DFT results

m-ZrO2, defect pair of a chlorine atom occupying an oxygen lattice site and a carbon atom occupying an oxygen lattice site (Cl_O–C_O), charge +3, on the O site with 3 Zr at 2.05 to 2.16 Å, atom: Zr with 5 O at 2.04 to 2.21 Å, 1 Cl at 2.45 Å and 1 C at 2.52 Å, 2.2 Å from the defect; r2SCAN meta-GGA; ground-state Bader charge of Zr 2.53 e; Bader charge difference Δq of Zr (defective minus pristine crystal) -0.13 e